BaGeN2 (Pbca) | DFT-r2SCAN | magnetic moment 0.00 μB/atom
PdAl7Ru8O32 (P-1) | DFT-r2SCAN | magnetic moment 0.00 μB/atom
SrPd2Ga3 (Cmcm) | DFT-r2SCAN | magnetic moment 0.00 μB/atom
Mn3Co8Si5 (Pm-3m) | DFT-r2SCAN | magnetic moment 1.06 μB/atom
Ca2CoNi2As3 (Immm) | DFT-r2SCAN (remark: the magnetic order is undecided) | magnetic moment 0.09 μB/atom
In24GaAl7P32 (P-43m) | r²SCANh | magnetic moment 0.00 μB/atom
PtAg3 (Pm-3m) | DFT-r2SCAN | magnetic moment 0.00 μB/atom
Sc2OsSi (Fm-3m) | r²SCAN+rVV10 | magnetic moment 0.00 μB/atom
zinc carbodiimide (ZnCN2) (I-42d) | r²SCAN+rVV10 | magnetic moment 0.00 μB/atom
CrGe15Te8Se8 (P1) | r²SCANh | magnetic moment 0.12 μB/atom
zeta-Fe2N-type vanadium hemicarbide | DFT-r2SCAN | magnetic moment 0.00 μB/atom
Ag8MnGa7O16 (C2/m) | DFT-HSE06 | magnetic moment 0.12 μB/atom
Ti4Al2CN (P-3m1) | DFT-r2SCAN | magnetic moment 0.00 μB/atom
Sr23MgNi24O72 (Cm) | r²SCAN+U | magnetic moment 0.00 μB/atom
Rb2In3 (I4/mmm) | DFT-r2SCAN | magnetic moment 0.00 μB/atom
MgBeSe2 (Pna2_1) | DFT-r2SCAN | magnetic moment 0.00 μB/atom